Computed values

| Crystal | Space group | Case | Theory | Remark | Result |
|---|---|---|---|---|---|
| 3C-SiC | - | point defect Li_C, +3 charge state, Li relaxes to an interstitial-like position next to the vacated site | PBEsol (partly with r²SCAN force constants) + T-matrix | not checked against measurements; the defect's scattering is probably a little low; a charged defect's resonance can depend on the cell's size; from a small supercell, whose images affect the defect strongly | lowest resonant phonon-scattering frequency (sharp or broad, from the scattering phase shifts) 5.3 THz |
| amorphous mixed oxide of indium, gallium and zinc in the atomic proportions 1:3:6 | - | O atom (neighbours Ga at 1.86 Å (which has 5 O), Zn at 1.87 Å (4 O), Zn at 1.91 Å (4 O); 2.98 Å from the defect) at an O vacancy (charge +2; the missing O was bonded to 1 Ga and 3 Zn; nearest metals Zn at 1.7 Å, Ga at 2.3 Å, Ga at 2.6 Å, Zn at 2.8 Å and Zn at 2.8 Å), 1 eV line broadening, absolute energy scale set by the measured peak of ZnO | r²SCAN with a full core hole | not checked against measurements; a learned potential made the glass; includes a lasting rearrangement of the glass | peak cross-section of the O K-edge absorption (1st of 2 peaks) 0.98 Mb; peak cross-section of the O K-edge absorption (2nd of 2 peaks) 0.67 Mb |
| oxygen vacancy in low-density amorphous InGaZnO4 (5.24 g/cm³) | - | 168-atom model no. 2 | DD-PBE0 + transition-state theory with r²SCAN prefactors | a learned potential made the glass; not checked against measurements | log10 of the defect's diffusivity in cm²/s (at 100 °C, Fermi level at the conduction band minimum, with trapping at charge 0) -36.8; log10 of the defect's diffusivity in cm²/s (at 200 °C, Fermi level at the conduction band minimum, with trapping at charge 0) -29.3 |
| single N atom on free-standing single-layer 1H-WS2 with a monovacancy in the upper S plane | - | where it lands from above | HSE06-D3(BJ) on r²SCAN+rVV10 geometries | - | net spin moment 1 μB; computed gap between the filled and empty levels at Γ (in a periodic sheet of 80 atoms) 0.70 eV |
| layered hexagonal (held flat) AlN with Sr on 4.17% of the cation sites and Si on 4.17% of the cation sites | - | stress-free, one quasi-random Al44Sr2Si2N48 cell | r²SCAN+rVV10 | not checked against measurements | energy relative to the wurtzite phase 285.5 meV per formula unit |
| OH-covered anatase TiO2(001) with 4.7 nm⁻² on-top OH, after one-for-one Cl-for-OH exchange of 4.7 OH nm⁻² | - | reaction OH(surface) + HCl(g) → Cl(surface) + H2O(g), surface unit cell of 1.28 nm² | HSE06//r²SCAN+rVV10 | not checked against measurements | mean reaction energy (from 3.1 per nm² up to this coverage) 0.24 eV |
| Hf | #194 | B_i diffusion | r2SCAN | this method missed its lab check on diffusivities | migration barrier for diffusion within the (001) plane (without zero-point energy) 2.16 eV; migration barrier for diffusion within the (001) plane (with zero-point energy) 2.12 eV |
| interstitial H at the coincidence interface of Al-terminated θ-CuAl2(001) with Ti(0001) | - | one solute atom per 1.08 nm², matched at 3:15 surface cells, rotated by 15°, Ti strained by 0.1% and -3.6% | r2SCAN | this method missed its lab check; an idealized interface, with no sites tried inside the Ti; the partner has distorted; the host has moments that may be an artifact; the interface was relaxed in a higher electronic state; the conductor would break within itself first; the fracture surfaces are metastable | Rice-Wang change in the work of separation per solute atom (negative if embrittling) (solute on the Ti fracture surface) -0.65 eV |
| C occupying an interstitial site under the N-terminated (10-11) surface of epsilon-TaN | - | 1.2 C/nm², most stable site at depth ≤ 2.15 Å | RPBE on rescaled rev-vdW-DF2 geometries | the same calculation in rev-vdW-DF2 missed its lab check on pure metals; a host atom moved far off its site; metastable, as a structure with a displaced host atom lies lower | absorption energy (C taken from gaseous CH4 minus 2 H2, negative if exothermic) 2.60 eV; energy relative to C on the surface 0.48 eV |
| CdSe | P63mc | Al on Cd's site at the I2 stacking fault on (0001), charge +1, relative to its site in the bulk on the polar fault's lower-energy side | r²SCAN (VASP) | not checked against measurements; uncertain by about 0.01 eV from the potential step across the fault | site energy (0.4 Å from the fault's middle towards the cation face, in cubic stacking) 0.023 eV; site energy (3.1 Å from the fault's middle towards the anion face, in cubic stacking) -0.004 eV; site energy (4.0 Å from the fault's middle towards the cation face, in hexagonal stacking) 0.051 eV; site energy (11.1 Å from the fault's middle towards the cation face, in hexagonal stacking) 0.052 eV |
| β-Ga2O3 | - | point defect Au_Ga, neutral defects on octahedrally coordinated Ga sites at 1×10²⁰ cm⁻³ | PBEsol (partly with r²SCAN force constants) + T-matrix and Boltzmann transport | the same calculation in r2SCAN missed its lab check | mean phonon-defect scattering rate from the mass change alone (1.5 THz) 2.8 ns⁻¹; mean phonon-defect scattering rate from the mass change alone (2 THz) 18 ns⁻¹; mean phonon-defect scattering rate from the mass change alone (3 THz) 83 ns⁻¹; mean phonon-defect scattering rate from the mass change alone (4 THz) 48 ns⁻¹; mean phonon-defect scattering rate from the mass change alone (6 THz) 23 ns⁻¹ |
| isolated Fe atom on TiN(111) capped with a complete layer of O on the lattice sites of the next N layer | - | - | RPBE | the same calculation in r2SCAN+rVV10 missed its lab check on barriers; an idealized termination | hopping diffusion barrier in the easiest direction 0.526 eV |